formula & space group & case & theory & remark & result \\
\hline
GaAl$_2$PAs$_2$ & Immm, no. 71 & - & HSE & - & density of states N(E) averaged over approximately E$_F$ ± 0.2 eV 0.307 states/eV per atom \\
Ti$_4$In$_3$ (10-11) & P6$_3$/m, no. 176 & 7.8 Å thick layer & LDA & - & density of states N(E) averaged over approximately E$_F$ ± 0.2 eV 1.272 states/eV per atom \\
HfVSe$_3$Te & Cm, no. 8 & - & HSE06+D3(BJ) & - & density of states N(E) averaged over approximately E$_F$ ± 0.2 eV 0.301 states/eV per atom; DOS spin polarization near E$_F$ 44.10 %; maximum local spin moment 1.833 Bohr magnetons \\
MgSc$_3$Pd$_2$ & - & slab cut parallel to the (110) plane, thickness ~12 Å, Li replacing the outermost Mg atoms & r²SCAN & - & density of states N(E) averaged over approximately E$_F$ ± 0.2 eV 0.832 states/eV per atom \\
RhNi$_3$ & P6$_3$/mmc, no. 194 & - & PBEsol+SOC & - & density of states N(E) averaged over approximately E$_F$ ± 0.2 eV 1.642 states/eV per atom; maximum local spin moment 0.802 Bohr magnetons; highest atom-resolved orbital moment m$_L$ in absolute value 0.049 Bohr magnetons \\
ScHfSn & - & (100) film, about 8 Å thick ({110} on the underlying tetragonal axes), with Zr for the outermost Sc & HSE & - & density of states N(E) averaged over approximately E$_F$ ± 0.2 eV 0.782 states/eV per atom \\
2H-Ag (10-11) & - & 6.6 Å thick layer & SCC-DFTB (tight binding) & - & density of states N(E) averaged over approximately E$_F$ ± 0.2 eV 0.394 states/eV per atom \\
HfSeTe & P-3m1, no. 164 & atomically thin sheet, 2 layers thick & LDA & - & density of states N(E) averaged over approximately E$_F$ ± 0.2 eV 0.214 states/eV per atom \\
La$_4$ZnAl$_2$ (10-11) & R-3m, no. 166 & 4.5 Å thick layer & HSE & - & density of states N(E) averaged over approximately E$_F$ ± 0.2 eV 1.111 states/eV per atom \\
Ta$_2$Se$_3$ & P2$_1$/m, no. 11 & - & GGA-PBEsol & - & density of states N(E) averaged over approximately E$_F$ ± 0.2 eV 0.378 states/eV per atom \\
La6RhCo2 & P-31m & (11-20) surface, 3.5 Å film & r2SCAN+rVV10 & - & density of states N(E) averaged over approximately E$_F$ ± 0.2 eV 1.104 states/eV per atom \\
Ti$_3$TaCoAl$_5$ (110) & P4mm, no. 99 & 5.9 Å thick layer & r2SCAN+rVV10 & doubtful: the cells may be in different spin or electronic states, so their differences needn't come from the stated change & density of states N(E) averaged over approximately E$_F$ ± 0.2 eV 0.870 states/eV per atom \\